Simulation summary

Calculations on Ta substituting for Ti in Ti2Ni3Si4 (P-3m1) (1 in 8) with r²SCAN yield an average DOS within approximately ±0.4 eV of the Fermi level of 0.374 states/eV per atom.

Calculations on Ca2MgS3(1 0 0) (Immm, orthorhombic) (11.6 Å film) with WC yield an IP of 4.3 eV.

Calculations on SrAgP (P6_3/mmc, hexagonal) with MGGAC yield a computed widest DOS gap near the Fermi level EF of 0.790 eV and a computed HOMO-LUMO energy gap ΔEHL of 0.790 eV.

With GGA-PBEsol, we obtain for AuGa(11-20) (P6_3/mmc, hexagonal) (7.7 Å film) a specific surface energy of 0.9 J/m2.